Simulation summary

- MoPd4Pt4 (space group I4/mmm): DFT (r2SCAN) ω_p 4.54 eV, √⟨v_F²⟩ 3.35 ×10⁵ m/s, ρ·λ 9.46 ×10⁻¹⁶ Ω m², lowest plasma frequency ω_p 4.18 eV, Drude plasma energy (maximum over directions) 4.70 eV, figure of merit ρλ along the optimal transport axis 8.93 ×10⁻¹⁶ Ω m²
- Mg2NiPt (space group I4/mmm): DFT (r2SCAN) ω_p 6.40 eV, √⟨v_F²⟩ 9.85 ×10⁵ m/s, ρ·λ 12.1 ×10⁻¹⁶ Ω m², lowest plasma frequency ω_p 5.81 eV, Drude plasma energy (maximum over directions) 7.43 eV, figure of merit ρλ along the optimal transport axis 8.50 ×10⁻¹⁶ Ω m²
- Ta2P5 (tantalum phosphide) (space group Pnma): DFT (r2SCAN) ω_p 2.48 eV, √⟨v_F²⟩ 2.83 ×10⁵ m/s, ρ·λ 25.5 ×10⁻¹⁶ Ω m², lowest plasma frequency ω_p 2.21 eV, Drude plasma energy (maximum over directions) 2.62 eV, figure of merit ρλ along the optimal transport axis 22.1 ×10⁻¹⁶ Ω m²
- ordered YNi2In0.5Ga1.5 (space group P-4m2): DFT (r2SCAN) ω_p 4.61 eV, √⟨v_F²⟩ 4.36 ×10⁵ m/s, ρ·λ 11.1 ×10⁻¹⁶ Ω m², lowest plasma frequency ω_p 3.80 eV, Drude plasma energy (maximum over directions) 4.97 eV, figure of merit ρλ along the optimal transport axis 9.48 ×10⁻¹⁶ Ω m²
- V2Ir5Pd (space group Amm2): DFT (r2SCAN) ω_p 3.89 eV, √⟨v_F²⟩ 3.96 ×10⁵ m/s, ρ·λ 14.5 ×10⁻¹⁶ Ω m², lowest plasma frequency ω_p 3.68 eV, Drude plasma energy (maximum over directions) 4.02 eV, figure of merit ρλ along the optimal transport axis 13.6 ×10⁻¹⁶ Ω m²
- SrRhAs2 (strontium rhodium arsenide) (space group Imm2): DFT (r2SCAN) ω_p 3.07 eV, √⟨v_F²⟩ 3.96 ×10⁵ m/s, ρ·λ 22.8 ×10⁻¹⁶ Ω m², lowest plasma frequency ω_p 1.34 eV, Drude plasma energy (maximum over directions) 3.73 eV, figure of merit ρλ along the optimal transport axis 16.1 ×10⁻¹⁶ Ω m²
- TaNiIr (space group C2/m): DFT (r2SCAN) ω_p 3.19 eV, √⟨v_F²⟩ 3.29 ×10⁵ m/s, ρ·λ 17.1 ×10⁻¹⁶ Ω m², lowest plasma frequency ω_p 2.95 eV, Drude plasma energy (maximum over directions) 3.45 eV, figure of merit ρλ along the optimal transport axis 15.1 ×10⁻¹⁶ Ω m²
- CaNiIn4 intermetallic (space group Cmcm): DFT (r2SCAN) ω_p 5.05 eV, √⟨v_F²⟩ 8.12 ×10⁵ m/s, ρ·λ 16.5 ×10⁻¹⁶ Ω m², lowest plasma frequency ω_p 4.04 eV, Drude plasma energy (maximum over directions) 5.93 eV, figure of merit ρλ along the optimal transport axis 12.5 ×10⁻¹⁶ Ω m²
- Pt2AuIn intermetallic (space group Pmmm): DFT (r2SCAN) ω_p 6.33 eV, √⟨v_F²⟩ 10.5 ×10⁵ m/s, ρ·λ 13.2 ×10⁻¹⁶ Ω m², lowest plasma frequency ω_p 5.17 eV, Drude plasma energy (maximum over directions) 7.38 eV, figure of merit ρλ along the optimal transport axis 10.1 ×10⁻¹⁶ Ω m²
- MgHfZr2N (magnesium hafnium zirconium nitride) (space group P4/mmm): DFT (r2SCAN) ω_p 3.74 eV, √⟨v_F²⟩ 4.21 ×10⁵ m/s, ρ·λ 15.5 ×10⁻¹⁶ Ω m², lowest plasma frequency ω_p 3.52 eV, Drude plasma energy (maximum over directions) 3.84 eV, figure of merit ρλ along the optimal transport axis 15.2 ×10⁻¹⁶ Ω m²
- Mg5Zn4 intermetallic (space group P63/mcm): DFT (r2SCAN) ω_p 6.76 eV, √⟨v_F²⟩ 9.95 ×10⁵ m/s, ρ·λ 11.4 ×10⁻¹⁶ Ω m², lowest plasma frequency ω_p 6.64 eV, Drude plasma energy (maximum over directions) 7.01 eV, figure of merit ρλ along the optimal transport axis 10.7 ×10⁻¹⁶ Ω m²
- CaPd2As2 (calcium palladium arsenide) (space group P4/nmm): DFT (r2SCAN) ω_p 4.19 eV, √⟨v_F²⟩ 5.81 ×10⁵ m/s, ρ·λ 17.5 ×10⁻¹⁶ Ω m², lowest plasma frequency ω_p 3.52 eV, Drude plasma energy (maximum over directions) 4.49 eV, figure of merit ρλ along the optimal transport axis 14.8 ×10⁻¹⁶ Ω m²
- Y2Ir4GaSn3 (space group P-4m2): DFT (r2SCAN) ω_p 3.72 eV, √⟨v_F²⟩ 4.11 ×10⁵ m/s, ρ·λ 16.3 ×10⁻¹⁶ Ω m², lowest plasma frequency ω_p 2.84 eV, Drude plasma energy (maximum over directions) 4.09 eV, figure of merit ρλ along the optimal transport axis 14.2 ×10⁻¹⁶ Ω m²
- CePdSn intermetallic (space group P-62m): DFT (r2SCAN) ω_p 1.83 eV, √⟨v_F²⟩ 3.18 ×10⁵ m/s, ρ·λ 48.8 ×10⁻¹⁶ Ω m², lowest plasma frequency ω_p 1.55 eV, Drude plasma energy (maximum over directions) 2.29 eV, figure of merit ρλ along the optimal transport axis 29.9 ×10⁻¹⁶ Ω m²
- Y8AuGe5 (yttrium gold germanide) (space group I-4): DFT (r2SCAN) ω_p 1.36 eV, √⟨v_F²⟩ 1.80 ×10⁵ m/s, ρ·λ 53.5 ×10⁻¹⁶ Ω m², lowest plasma frequency ω_p 1.19 eV, Drude plasma energy (maximum over directions) 1.43 eV, figure of merit ρλ along the optimal transport axis 45.5 ×10⁻¹⁶ Ω m²
- Ta3W intermetallic (space group Cm): DFT (r2SCAN) ω_p 7.02 eV, √⟨v_F²⟩ 5.76 ×10⁵ m/s, ρ·λ 6.08 ×10⁻¹⁶ Ω m², lowest plasma frequency ω_p 7.00 eV, Drude plasma energy (maximum over directions) 7.04 eV, figure of merit ρλ along the optimal transport axis 6.02 ×10⁻¹⁶ Ω m²
- Ir7Sn4B3 (space group P63/m): DFT (r2SCAN) ω_p 2.46 eV, √⟨v_F²⟩ 2.94 ×10⁵ m/s, ρ·λ 28.2 ×10⁻¹⁶ Ω m², lowest plasma frequency ω_p 2.15 eV, Drude plasma energy (maximum over directions) 2.98 eV, figure of merit ρλ along the optimal transport axis 20.4 ×10⁻¹⁶ Ω m²
- La2CoNi2 intermetallic (space group Immm): DFT (r2SCAN) ω_p 2.60 eV, √⟨v_F²⟩ 2.81 ×10⁵ m/s, ρ·λ 22.2 ×10⁻¹⁶ Ω m², lowest plasma frequency ω_p 2.24 eV, Drude plasma energy (maximum over directions) 2.95 eV, figure of merit ρλ along the optimal transport axis 16.6 ×10⁻¹⁶ Ω m²
- YNiZn intermetallic (space group P-62m): DFT (r2SCAN) ω_p 3.80 eV, √⟨v_F²⟩ 3.56 ×10⁵ m/s, ρ·λ 13.3 ×10⁻¹⁶ Ω m², lowest plasma frequency ω_p 3.17 eV, Drude plasma energy (maximum over directions) 4.83 eV, figure of merit ρλ along the optimal transport axis 8.20 ×10⁻¹⁶ Ω m²
- Ti4NbN (titanium niobium nitride) (space group C2/c): DFT (r2SCAN) ω_p 2.23 eV, √⟨v_F²⟩ 2.02 ×10⁵ m/s, ρ·λ 21.7 ×10⁻¹⁶ Ω m², lowest plasma frequency ω_p 2.02 eV, Drude plasma energy (maximum over directions) 2.56 eV, figure of merit ρλ along the optimal transport axis 16.8 ×10⁻¹⁶ Ω m²
- Mo15N16 (space group Cm): DFT (r2SCAN) ω_p 2.00 eV, √⟨v_F²⟩ 2.33 ×10⁵ m/s, ρ·λ 31.4 ×10⁻¹⁶ Ω m², lowest plasma frequency ω_p 1.37 eV, Drude plasma energy (maximum over directions) 2.32 eV, figure of merit ρλ along the optimal transport axis 23.7 ×10⁻¹⁶ Ω m²
- RhPt6Sn intermetallic (space group P4/mmm): DFT (r2SCAN) ω_p 3.62 eV, √⟨v_F²⟩ 2.96 ×10⁵ m/s, ρ·λ 12.9 ×10⁻¹⁶ Ω m², lowest plasma frequency ω_p 2.81 eV, Drude plasma energy (maximum over directions) 3.96 eV, figure of merit ρλ along the optimal transport axis 11.1 ×10⁻¹⁶ Ω m²
- Hf2PdCu3 intermetallic (space group P4mm): DFT (r2SCAN) ω_p 3.42 eV, √⟨v_F²⟩ 4.58 ×10⁵ m/s, ρ·λ 21.5 ×10⁻¹⁶ Ω m², lowest plasma frequency ω_p 1.99 eV, Drude plasma energy (maximum over directions) 3.94 eV, figure of merit ρλ along the optimal transport axis 15.9 ×10⁻¹⁶ Ω m²
- Ca3CoIn3Sn2 (space group P-62m): DFT (r2SCAN) ω_p 2.84 eV, √⟨v_F²⟩ 5.89 ×10⁵ m/s, ρ·λ 39.4 ×10⁻¹⁶ Ω m², lowest plasma frequency ω_p 0.68 eV, Drude plasma energy (maximum over directions) 4.82 eV, figure of merit ρλ along the optimal transport axis 14.0 ×10⁻¹⁶ Ω m²
- Ti6VRu5 intermetallic (space group Immm): DFT (r2SCAN) ω_p 3.21 eV, √⟨v_F²⟩ 3.76 ×10⁵ m/s, ρ·λ 21.0 ×10⁻¹⁶ Ω m², lowest plasma frequency ω_p 3.02 eV, Drude plasma energy (maximum over directions) 3.49 eV, figure of merit ρλ along the optimal transport axis 17.5 ×10⁻¹⁶ Ω m²
- VCr2Ir3 (space group Cmmm): DFT (r2SCAN) ω_p 4.79 eV, √⟨v_F²⟩ 4.43 ×10⁵ m/s, ρ·λ 10.2 ×10⁻¹⁶ Ω m², lowest plasma frequency ω_p 3.73 eV, Drude plasma energy (maximum over directions) 5.33 eV, figure of merit ρλ along the optimal transport axis 8.01 ×10⁻¹⁶ Ω m²
- Ca2Ir2Sn intermetallic (space group C2/c): DFT (r2SCAN) ω_p 1.92 eV, √⟨v_F²⟩ 4.16 ×10⁵ m/s, ρ·λ 62.0 ×10⁻¹⁶ Ω m², lowest plasma frequency ω_p 1.23 eV, Drude plasma energy (maximum over directions) 2.61 eV, figure of merit ρλ along the optimal transport axis 35.5 ×10⁻¹⁶ Ω m²
- Ti3Cu3N (titanium copper nitride) (space group Fd-3m): DFT (r2SCAN) ω_p 2.17 eV, √⟨v_F²⟩ 1.66 ×10⁵ m/s, ρ·λ 20.5 ×10⁻¹⁶ Ω m², spin polarization of the current -8 %
- Au4SnGe2 (gold tin germanide) (space group C2/m): DFT (r2SCAN) ω_p 4.62 eV, √⟨v_F²⟩ 7.04 ×10⁵ m/s, ρ·λ 17.6 ×10⁻¹⁶ Ω m², lowest plasma frequency ω_p 3.35 eV, Drude plasma energy (maximum over directions) 6.10 eV, figure of merit ρλ along the optimal transport axis 11.0 ×10⁻¹⁶ Ω m²
- Ta2Mo intermetallic (space group P4/mmm): DFT (r2SCAN) ω_p 6.72 eV, √⟨v_F²⟩ 5.92 ×10⁵ m/s, ρ·λ 7.03 ×10⁻¹⁶ Ω m², lowest plasma frequency ω_p 4.81 eV, Drude plasma energy (maximum over directions) 7.50 eV, figure of merit ρλ along the optimal transport axis 5.60 ×10⁻¹⁶ Ω m²
- Mg4Co7P6 (magnesium cobalt phosphide) (space group Im-3m): DFT (r2SCAN) ω_p 2.07 eV, √⟨v_F²⟩ 2.43 ×10⁵ m/s, ρ·λ 30.0 ×10⁻¹⁶ Ω m²
- NiVTe (space group P-3m1): r²SCAN+rVV10 ω_p 1.53 eV, √⟨v_F²⟩ 1.50 ×10⁵ m/s, ρ·λ 36.4 ×10⁻¹⁶ Ω m², lowest plasma frequency ω_p 0.75 eV, Drude plasma energy (maximum over directions) 1.80 eV, figure of merit ρλ along the optimal transport axis 28.1 ×10⁻¹⁶ Ω m²